Computed values

[PET-OMat-S (machine-learned potential)] Ga2AlPAs2 in I-4m2, no. 119, neutral Al-on-P antisite defect, +2% biaxial strain in the (001) plane of the ordered structure, 30-atom supercell, referenced to the pure elements: formation energy E_f = 2.30 eV
[PET-OMat-S+D3(BJ) (machine-learned potential)] InGaSSe in P3m1, no. 156, neutral native In interstitial, 32-atom host supercell, chemical potentials taken from the elemental phases: formation energy E_f = 1.11 eV
[DFT (PBE)] HfPtSi in F-43m, no. 216, neutral Si vacancy, 24-atom host supercell, chemical potentials taken from the elemental phases: formation energy E_f = 3.45 eV
[r2SCAN meta-GGA] monoclinic yttrium orthoniobate, neutral Y vacancy, 24-atom host supercell, chemical potentials taken from the elemental phases: formation energy E_f = 15.80 eV
[WC] Cd3Be3S5Se in P3m1, no. 156, neutral Cd vacancy (site 2 of 3), 36-atom host supercell, chemical potentials taken from the elemental phases (remark: doubtful: it includes the strain energy of another functional's geometry): formation energy E_f = 3.30 eV
[PET-OMat-S (machine-learned potential)] InAlPSb in Pmm2, no. 25, neutral Al-on-In antisite defect, 32-atom host supercell, chemical potentials taken from the elemental phases: formation energy E_f = -0.39 eV
[DFT (PBEsol)] Ga4P3N in Amm2, no. 38, neutral N vacancy, 32-atom host supercell, chemical potentials taken from the elemental phases (remark: doubtful: it includes the strain energy of another functional's geometry): formation energy E_f = 1.99 eV
[DFT-LDA] B20 cobalt monosilicide, neutral Co vacancy, supercell size: 32 atoms, chemical potential limit: Si-rich (remark: doubtful: it includes the strain energy of another functional's geometry): formation energy E_f = 0.36 eV
[optB88-vdW] rutile iridium(IV) oxide, neutral Ir vacancy, supercell size: 24 atoms, chemical potential limit: Ir-rich (remark: doubtful: it includes the strain energy of another functional's geometry): formation energy E_f = 3.13 eV
[SevenNet-l3i5 (machine-learned potential)] LuBa2Cu3O6 in P4/mmm, neutral Cu vacancy (4-fold site), 48-atom cell, from the pure elements: formation energy E_f = 0.64 eV
[DFT-LDA] Y3ScO6 in R3, no. 146, neutral O vacancy (site 1 of 2), 30-atom host supercell, chemical potentials taken from the elemental phases: formation energy E_f = 7.27 eV
[PBE+D3(BJ)] ZrSeTe in P3m1, neutral H interstitial, 27-atom cell, from the pure elements: formation energy E_f = 0.39 eV
[PET-OMat-S (machine-learned potential)] MgSc2Ga2 in P4/mbm, no. 127, neutral native Ga interstitial, 30-atom host supercell, chemical potentials taken from the elemental phases: formation energy E_f = 0.88 eV
[DFT (PBEsol)] chalcopyrite ZnGeP2 in I-42d, neutral Zn-on-Ge antisite, 32-atom cell, from the pure elements: formation energy E_f = 1.05 eV
[DFT (PBE)] MgCd4Se3Te2 in Cm, no. 8, neutral Te vacancy (next to 4 Cd), 30-atom host supercell, chemical potentials taken from the elemental phases (remark: doubtful: it includes the strain energy of another functional's geometry): formation energy E_f = 2.14 eV
[MACE-MPA-0+D3(BJ) (machine-learned potential)] SrMg2Bi2 in P-3m1, no. 164, neutral native Mg interstitial, 30-atom host supercell, chemical potentials taken from the elemental phases: formation energy E_f = 0.56 eV
[RPBE] HfTa2Mo2C5 in C2/m, no. 12, neutral Ta vacancy, 30-atom host supercell, chemical potentials taken from the elemental phases (remark: doubtful: it includes the strain energy of another functional's geometry): formation energy E_f = 4.31 eV
[r²SCAN+D3(BJ)-ATM+SOC] Mo3S4SeTe in Cm, no. 8, neutral Se-on-S antisite defect (site 2 of 4), 27-atom host supercell, chemical potentials taken from the elemental phases (remark: doubtful: it includes the strain energy of another functional's geometry): formation energy E_f = 0.46 eV
[DFT (PBE)] ordered Cd0.5Mg0.5S in P3m1, no. 156, neutral Cd vacancy, 36-atom host supercell, chemical potentials taken from the elemental phases: formation energy E_f = 4.21 eV
[r2SCAN meta-GGA] Ba2ZrSnO6 in Fm-3m, no. 225, neutral Ba vacancy, 40-atom host supercell, chemical potentials taken from the elemental phases (remark: doubtful: it includes the strain energy of another functional's geometry): formation energy E_f = 9.76 eV
[DFT (PBE)] BaAg2SnSe4 in I222, no. 23, neutral Ag-on-Sn antisite defect, 32-atom host supercell, chemical potentials taken from the elemental phases (remark: doubtful): formation energy E_f = 2.56 eV
[DFT (PBE)] Tl3ClBr2 in P-6m2, no. 187, neutral Cl vacancy, -2.4% biaxial strain in the (0001) plane of the ordered structure, 24-atom supercell, referenced to the pure elements: formation energy E_f = 3.08 eV
[DFT-LDA] MoAl5 in R-3c, no. 167, neutral Mo vacancy, supercell size: 48 atoms, chemical potential limit: Al-rich (remark: doubtful: it includes the strain energy of another functional's geometry): formation energy E_f = 1.51 eV
[PET-OMat-S+D3(BJ) (machine-learned potential)] Ga4TeSe2S in P3m1, no. 156, neutral interstitial H, 32-atom host supercell, chemical potentials taken from the elemental phases: formation energy E_f = 1.17 eV
[MACE-MPA-0 (machine-learned potential)] MoGeSi in I4mm, neutral Ge-on-Si antisite, 27-atom cell, from the pure elements: formation energy E_f = 0.57 eV
[DFT (PBEsol)] GeSi3C3Sn in P3m1, neutral Ge vacancy, 32-atom cell, from the pure elements (remark: doubtful): formation energy E_f = -1.52 eV
[optB88-vdW] ordered In1.5Al0.5O3 in R3, no. 146, neutral In vacancy (site 3 of 3), 40-atom host supercell, chemical potentials taken from the elemental phases (remark: doubtful: it includes the strain energy of another functional's geometry): formation energy E_f = 7.76 eV
[PBE+D3(BJ)] CdHgSTe in R3m, neutral S vacancy, 28-atom cell, from the pure elements (remark: doubtful: it includes the strain energy of another functional's geometry): formation energy E_f = 2.14 eV
[RPBE] Ge4Si3 in Cm, no. 8, neutral Ge-on-Si antisite defect (site 6 of 6), supercell size: 42 atoms, chemical potential limit: Ge-rich (remark: doubtful: it includes the strain energy of another functional's geometry): formation energy E_f = 0.16 eV
[DFT (PBEsol)] hafnium(IV) oxide in P4_2/nmc, no. 137, neutral native Hf interstitial, supercell size: 48 atoms, chemical potential limit: O-rich: formation energy E_f = 14.88 eV
[SevenNet-0 (machine-learned potential)] MoTe2, neutral Te vacancy in a sheet, 36-atom cell, Te-rich: formation energy E_f = 2.03 eV
[DFT (PBEsol)] GeSi2N4 in Cc, no. 9, neutral Ge vacancy, 28-atom host supercell, chemical potentials taken from the elemental phases (remark: doubtful: it includes the strain energy of another functional's geometry): formation energy E_f = 8.62 eV